Computed values

the aqueous conversion of [Sn(C2H3O2)2(H2O)2] (distorted seesaw, singlet, ligand bound by 2 carboxyl O) to [Sn(C2H3O2)2(H2O)] (seesaw, singlet, ligand bound by 3 carboxyl O) (balanced by liquid water; ligand, in any protonation state: acetate) was studied in LC-ωPBE-D3(BJ)/SMD//B3LYP-D4 with no outer waters (remark: not checked against measurements), where its standard free energy change ΔG° at 25 °C equals -14.2 kJ mol⁻¹. Within PBE0-D3(BJ)/SMD//B3LYP-D4 with no outer waters, the aqueous conversion of [Cr(C2H7NO)(C2H8NO)(OH)(H2O)2]³⁺ (octahedral, quartet, ligand bound by 2 alcohol OH and 1 amine N, protonated at amine N and coordinated alcohol O ×2) to [Cr(C2H7NO)2(H2O)4]³⁺ (octahedral, quartet, ligand bound by 2 amine N, protonated at alcohol O ×2) (balanced by liquid water; ligand, in any protonation state: ethanolamine) (remark: not checked against measurements) is found to have a standard free energy change ΔG° at 25 °C of 23.3 kJ mol⁻¹. Within ωB97M-V/SMD//B3LYP-D4 with no outer waters, the aqueous conversion of [WF(OH)4(H2O)]⁻ (octahedral, triplet) to [WF(OH)4]⁻ (trigonal bipyramidal, triplet) (balanced by liquid water) (remark: not checked against measurements) is found to have a standard free energy change ΔG° at 25 °C of 0.1 kJ mol⁻¹. the aqueous conversion of [Ge(C6H5O3)(OH)4]⁻ (octahedral, singlet, ligand bound by 1 carbonyl O and 1 phenolic O) to [Ge(C6H5O3)(OH)4]⁻ (trigonal bipyramidal, singlet, ligand bound by 1 phenolic O) (ligand, in any protonation state: maltolate) was studied in PBE0-D3(BJ)/SMD//B3LYP-D4 with no outer waters (remark: not checked against measurements), where its standard free energy change ΔG° at 25 °C equals 5.2 kJ mol⁻¹. Within ωB97M-V/SMD//B3LYP-D4 with no outer waters, the aqueous conversion of [Hg(C2H7NO)(OH)]⁺ (distorted T-shaped, singlet, ligand bound by 1 alcohol OH and 1 amine N, protonated at coordinated alcohol O) to [Hg(C2H7NO)(OH)(H2O)]⁺ (T-shaped, singlet, ligand bound by 1 amine N, protonated at alcohol O) (balanced by liquid water; ligand, in any protonation state: ethanolamine) (remark: not checked against measurements) is found to have a standard free energy change ΔG° at 25 °C of 12.7 kJ mol⁻¹. the aqueous conversion of [Sr(C6H5O2)(H2O)7]⁺ (square antiprismatic, singlet, ligand bound by 1 phenolic O, protonated at phenolic O) to [Sr(C6H5O2)(H2O)6]⁺ (dodecahedral, singlet, ligand bound by 1 phenolic O and 1 phenolic OH, protonated at coordinated phenolic O) (balanced by liquid water; ligand, in any protonation state: catecholate) was studied in ωB97M-V/SMD//B3LYP-D4 with no outer waters (remark: not checked against measurements), where its standard free energy change ΔG° at 25 °C equals -5.4 kJ mol⁻¹. Within PBE0-D3(BJ)/SMD//B3LYP-D4 with no outer waters, the aqueous conversion of [WO(C2O4)(OH)(H2O)2] (distorted octahedral, doublet, ligand bound by 2 carboxyl O) to [WO(C2O4)(OH)(H2O)] (trigonal bipyramidal, doublet, ligand bound by 2 carboxyl O) (balanced by liquid water; ligand, in any protonation state: oxalate) (remark: not checked against measurements) is found to have a standard free energy change ΔG° at 25 °C of 10.1 kJ mol⁻¹. the aqueous conversion of [V(C2O4)(H2O)4]⁺ (octahedral, triplet, ligand bound by 2 carboxyl O) to [V(C2O4)(H2O)5]⁺ (capped trigonal prismatic, triplet, ligand bound by 2 carboxyl O) (balanced by liquid water; ligand, in any protonation state: oxalate) was studied in ωB97M-V/SMD//B3LYP-D4 with 12 explicit outer waters and a learned potential's vibrations (remark: not checked against measurements; unsure by about 10 kJ/mol), where its standard free energy change ΔG° at 25 °C equals 10.0 kJ mol⁻¹.